crystal, case, theory, remark, binding energy Eb of the oxygen 1s level with respect to the vacuum level of the surface without adsorbates (calibrated to one measured line) [eV], O 1s chemical shift referenced to the substrate's own O 1s line [eV], initial-state component of the O 1s binding energy shift with respect to the substrate line [eV], O 1s core-level shift from the substrate line (final-state part only) [eV]
"hydroxylated monoclinic HfO2(-111), with 2.3 terminal OH and 2.3 bridging OH per nm²", "O atom (in C8H18HfO2; bonded to C and Hf, and to Hf of the surface) of the adsorbed product of the step O-H* + O-Hf(OtBu)3* → (O)2Hf(OtBu)2* + tBuOH (earlier: Hf(OtBu)4 binds at O-H and loses OtBu as tBuOH), coverage 0.76 per nm²", r2SCAN ΔSCF on r2SCAN+rVV10 geometries, "its lab check passed, but had no case like this; the product may have lower forms", 535.95, 0.74, 0.19, 0.55